First-principles data

[r²SCAN + spin-orbit coupling] MnPd7 in Fm-3m: spin-only saturation magnetization μ₀M_s = 0.67 T
[r²SCAN + spin-orbit coupling] cubic Ti2CoS4 in Fd-3m, no. 227: spin-only saturation magnetization μ₀M_s = 0.09 T
[r²SCAN + spin-orbit coupling] inverse Heusler GaMnFe2: spin-only saturation magnetization μ₀M_s = 1.89 T
[r²SCAN + spin-orbit coupling] cubic Cr4InCuTe8 in F-43m, no. 216: spin-only saturation magnetization μ₀M_s = 0.37 T
[r²SCAN + spin-orbit coupling] tetragonal Al8Fe4Ca in I4/mmm, no. 139: spin-only saturation magnetization μ₀M_s = 0.48 T
[r²SCAN + spin-orbit coupling] tetragonal RhFe3 in P4/mmm, no. 123: spin-only saturation magnetization μ₀M_s = 2.23 T; vs experimental value: Fe0.75Rh0.25 (alloy): saturation moment per atom 2.39 μB (0 K)
[r²SCAN + spin-orbit coupling] tetragonal Ag2EuBaTe2F2 in P4mm, no. 99: spin-only saturation magnetization μ₀M_s = 0.43 T
[r²SCAN + spin-orbit coupling] Li2Ti2(PO4)3 in Pbcn: spin-only saturation magnetization μ₀M_s = 0.05 T
[r²SCAN + spin-orbit coupling] cubic SnPtRhNi in F-43m, no. 216: spin-only saturation magnetization μ₀M_s = 0.08 T
[r²SCAN + spin-orbit coupling] orthorhombic VTiO4 in Pmn2_1, no. 31: spin-only saturation magnetization μ₀M_s = 0.17 T
[r²SCAN + spin-orbit coupling] cubic Ga12FeSc4 in Im-3m, no. 229: spin-only saturation magnetization μ₀M_s = 0.06 T
[r²SCAN + spin-orbit coupling] tetragonal Zn3Fe in P4/mmm, no. 123: spin-only saturation magnetization μ₀M_s = 0.58 T
[r²SCAN + spin-orbit coupling] tetragonal Ru3MnZr4 in P4/mmm, no. 123: spin-only saturation magnetization μ₀M_s = 0.16 T
[r²SCAN + spin-orbit coupling] ZrVFe4 in F-43m: spin-only saturation magnetization μ₀M_s = 0.83 T
[r²SCAN + spin-orbit coupling] tetragonal RuCo2Zr3 in P4/mmm, no. 123: spin-only saturation magnetization μ₀M_s = 0.23 T
[r²SCAN + spin-orbit coupling] Mn4AuS8 in F-43m: spin-only saturation magnetization μ₀M_s = 0.62 T